DFT results

r2SCAN+rVV10 gives SnS$_{2}$ [P$\bar{3}$m1, trigonal] (1T, tensile strain along [2$\bar{1}$$\bar{1}$0] with all other stresses allowed to relax) a relative change in volume ΔV/V$_{0}$ under 1% tensile strain of 0.5 %, a relative change in volume ΔV/V$_{0}$ under 2.5% tensile strain of 1.1 %, a relative change in volume ΔV/V$_{0}$ under 5% tensile strain of 1.9 %, a relative change in volume ΔV/V$_{0}$ under 7.5% tensile strain of 2.7 %, a relative change in volume ΔV/V$_{0}$ under 10% tensile strain of 3.3 % and a relative change in volume ΔV/V$_{0}$ under 12.5% tensile strain of 4.3 %.

r2SCAN gives ZrN [Fm-3m] (in biaxial tension in (100), equal strains in the plane, free along its normal) (remark: past the first instability in r2SCAN) a dilatation (V − V$_{0}$)/V$_{0}$ at ε$_{biaxial}$ = 10% of 16.7 %, a dilatation (V − V$_{0}$)/V$_{0}$ at ε$_{biaxial}$ = 12% of 20.2 %, a dilatation (V − V$_{0}$)/V$_{0}$ at ε$_{biaxial}$ = 14% of 23.8 %, a dilatation (V − V$_{0}$)/V$_{0}$ at ε$_{biaxial}$ = 16% of 27.4 %, a dilatation (V − V$_{0}$)/V$_{0}$ at ε$_{biaxial}$ = 18% of 31.1 % and a dilatation (V − V$_{0}$)/V$_{0}$ at ε$_{biaxial}$ = 20% of 34.8 %.

r2SCAN gives an ordered alloy with Fe on 1 of 16 Mo sites in Mo [Im$\bar{3}$m, cubic] (neutral Mo$_{15}$Fe supercell, space group Pm-3m, uniaxial tension along [100], transverse stresses relaxed) a relative change in volume ΔV/V$_{0}$ under 1% tensile strain of 0.5 %, a relative change in volume ΔV/V$_{0}$ under 2.5% tensile strain of 1.2 %, a relative change in volume ΔV/V$_{0}$ under 5% tensile strain of 2.4 %, a relative change in volume ΔV/V$_{0}$ under 7.5% tensile strain of 3.4 %, a relative change in volume ΔV/V$_{0}$ under 10% tensile strain of 4.3 % and a relative change in volume ΔV/V$_{0}$ under 11.2% tensile strain of 4.6 %.

r2SCAN predicts that RuSi [Pm$\bar{3}$m, cubic] (sheared along [1$\bar{1}$1] on (110), cell otherwise free to relax) (remark: past the first instability in r2SCAN) has a volumetric strain at a shear strain of 14% of 1.6 %, a volumetric strain at a shear strain of 17.5% of 2.3 %, a volumetric strain at a shear strain of 19.8% of 2.8 %, a volumetric strain at a shear strain of 21% of 3.1 %, a volumetric strain at a shear strain of 22.8% of 3.4 % and a volumetric strain at a shear strain of 24.5% of 3.8 %.

r2SCAN predicts that CdSe [F$\bar{4}$3m, cubic] (under [100] uniaxial tensile stress) has a relative change in volume ΔV/V$_{0}$ under 15% tensile strain of 2.2 %, a relative change in volume ΔV/V$_{0}$ under 17.5% tensile strain of 2.7 %, a relative change in volume ΔV/V$_{0}$ under 20% tensile strain of 3.2 %, a relative change in volume ΔV/V$_{0}$ under 22.5% tensile strain of 3.8 % and a relative change in volume ΔV/V$_{0}$ under 25% tensile strain of 4.5 %.

r2SCAN predicts that an ordered alloy with S on 1 of 16 W sites in W [Im$\bar{3}$m, cubic] (W$_{15}$S (P4mm), uncharged cell, stretched in the [100] direction with all other strains free to relax) (remark: the cell distorts with no load, and only one orientation of that was followed) has a relative change in volume ΔV/V$_{0}$ under 1% tensile strain of 0.5 %, a relative change in volume ΔV/V$_{0}$ under 2.5% tensile strain of 1.1 %, a relative change in volume ΔV/V$_{0}$ under 5% tensile strain of 2.3 %, a relative change in volume ΔV/V$_{0}$ under 7.5% tensile strain of 3.4 %, a relative change in volume ΔV/V$_{0}$ under 8.8% tensile strain of 3.8 % and a relative change in volume ΔV/V$_{0}$ under 10% tensile strain of 4.3 %.

r2SCAN predicts that Ru [Fm$\bar{3}$m, cubic] (shear plane (111), shear direction [11$\bar{2}$], constant isotropic confining pressure 8 GPa, all other stresses relaxed, stress and strain zeroed after pressurization) has a volumetric strain at a shear strain of 1.4% of 0.0 %, a volumetric strain at a shear strain of 3.5% of 0.1 % and a volumetric strain at a shear strain of 7% of 0.2 %.

r2SCAN gives BAs [F$\bar{4}$3m, cubic] (pulled along [111] under a steady isostatic pressure of 8 GPa, otherwise free to deform, stress and strain zeroed after pressurization) a relative change in volume ΔV/V$_{0}$ under 15% tensile strain of 12.7 %, a relative change in volume ΔV/V$_{0}$ under 17.5% tensile strain of 15.0 %, a relative change in volume ΔV/V$_{0}$ under 18.8% tensile strain of 16.2 % and a relative change in volume ΔV/V$_{0}$ under 20% tensile strain of 17.4 %.

r2SCAN predicts that NaCl [Fm$\bar{3}$m, cubic] (sheared along [11$\bar{2}$] on (111), cell otherwise free to relax) has a volumetric strain at a shear strain of 1.4% of 0.0 %, a volumetric strain at a shear strain of 3.5% of 0.2 %, a volumetric strain at a shear strain of 7% of 0.5 %, a volumetric strain at a shear strain of 10.5% of 1.0 %, a volumetric strain at a shear strain of 14% of 1.7 % and a volumetric strain at a shear strain of 17.5% of 2.7 %.